| Crystal | Space group | Case | Method | Remark | Result |
|---|---|---|---|---|---|
| 4H-SiC | - | Cl–Si defect pair (Cl_C–Si_C), 4H polytype, charge +1, Cs symmetry, local vibrational mode: the 3rd highest of 3, mainly a stretch of Si-Si, in a phonon gap | DFT-r2SCAN | the structure may be metastable in r2SCAN | share of the mode's kinetic energy (on the defect's Si) 0.34; share of the mode's kinetic energy (on a Si 2.16 Å from the defect's Si) 0.26; share of the mode's kinetic energy (on a Si 2.12 Å from the defect's Si) 0.12; angle of the motion from the c axis (for the defect's Si) 24 degrees |
| Si | - | S–O defect pair (S_Si–O_i), charge 0, Cs symmetry, local vibrational mode: the highest of 2, an asymmetric Si-O-Si stretch | DFT-r2SCAN | - | share of the mode's kinetic energy (on the defect's O) 0.79; share of the mode's kinetic energy (on a Si 1.65 Å from the defect's O) 0.15; share of the mode's kinetic energy (on a Si 1.70 Å from the defect's O) 0.06; angle of the motion from a ⟨110⟩ direction (for the defect's O) 6 degrees |
| monoclinic HfO2 | P21/c | Nb–H defect pair (Nb_Hf–H_i), charge 0, C1 symmetry, local vibrational mode: the highest of 3, mainly a stretch of Nb-H | DFT-r2SCAN | - | share of the mode's kinetic energy (on the defect's H) 0.99 |
| beta-Si3N4 | - | Al–H defect pair (Al_Si–H_i), charge 0, C1 symmetry, local vibrational mode: the 5th highest of 5, mostly of atoms other than the defect's H, in a phonon gap | DFT-r2SCAN | may lie within the host's longitudinal optical band | share of the mode's kinetic energy (on an N 1.06 Å from the defect's H) 0.58; share of the mode's kinetic energy (on a nearby Si, the higher in share of 2 such) 0.10; share of the mode's kinetic energy (on a nearby Si, the lower in share of 2 such) 0.09; share of the mode's kinetic energy (on a nearby Al) 0.03 |
| alpha-quartz SiO2 | - | C–Ga defect pair (C_Si–Ga_Si), charge -1, C1 symmetry, local vibrational mode: the 3rd highest of 5, in a phonon gap | DFT-r2SCAN | - | share of the mode's kinetic energy (on an O 1.43 Å from the defect's C) 0.35; share of the mode's kinetic energy (on an O 1.41 Å from the defect's C) 0.17; share of the mode's kinetic energy (on the defect's C) 0.15; share of the mode's kinetic energy (on a nearby Si, the highest in share of 3 such) 0.15; share of the mode's kinetic energy (on an O 1.42 Å from the defect's C) 0.04; share of the mode's kinetic energy (on a nearby Si, the 2nd highest in share of 3 such) 0.03 |
| corundum (Al2O3) | - | C–C defect pair (C_Al–C_O), charge +3, C1 symmetry, local vibrational mode: the 3rd highest of 4, shared by the defect's C and C | DFT-r2SCAN | the structure may be metastable in r2SCAN | share of the mode's kinetic energy (on the defect's C with the longer distance to its nearest O) 0.32; share of the mode's kinetic energy (on the defect's C with the shorter distance to its nearest O) 0.28; share of the mode's kinetic energy (on an O 1.42 Å from the defect's C) 0.11; share of the mode's kinetic energy (on an O 1.38 Å from the defect's C) 0.09; share of the mode's kinetic energy (on an O 1.48 Å from the defect's C) 0.07; share of the mode's kinetic energy (on an O 1.52 Å from the defect's C) 0.03 |